{"formula": "the reaction Si3H8* → SiH3SiH2* + SiH3* on Si-terminated PtSi(011) (axes b < a < c) precovered with 5.1 F per nm²", "case": "1.58 nm² cell", "xc": "rev-vdW-DF2", "remark": "the barrier may be too high, as the path starts above the reactants' lowest state; the surface itself rearranges; the layer rearranges into a higher form than its reference, and a lower one may exist", "Si-Si distance in the transition state (breaking bond) [Å]": 2.52, "magnitude of the transition state's imaginary frequency (rigid slab) [cm-1]": 286, "net Bader charge on the adsorbate in the transition state [e]": 0.14, "zero-point correction to the forward barrier [eV]": -0.05}
{"formula": "reaction Si2Cl6* → 2 SiCl3* on Co/Si-terminated CoSi(100) precovered with 2.6 Me-amd per nm²", "case": "1.56 nm² cell, Me-amd: N,N'-dimethylacetamidinate", "xc": "rev-vdW-DF2", "remark": "the barrier may be too high, as the path starts above the reactants' lowest state; the barrier may be too low, as DFT didn't follow the whole path", "Si-Si distance in the transition state (breaking bond) [Å]": 3.27, "magnitude of the transition state's imaginary frequency (rigid slab) [cm-1]": 112, "net Bader charge on the adsorbate in the transition state [e]": -0.99, "zero-point correction to the forward barrier [eV]": -0.05}
{"formula": "SiH3SiH2* → SiH3* + SiH2* on O-precovered, Si-terminated Mo3Si(110) (5.9 O/nm²)", "case": "surface cell area 1.35 nm²", "xc": "rev-vdW-DF2", "remark": "the layer rearranges into a higher form than its reference, and a lower one may exist", "Si-Si distance in the transition state (breaking bond) [Å]": 3.27, "magnitude of the transition state's imaginary frequency (rigid slab) [cm-1]": 94, "net Bader charge on the adsorbate in the transition state [e]": -0.25, "zero-point correction to the forward barrier [eV]": -0.02}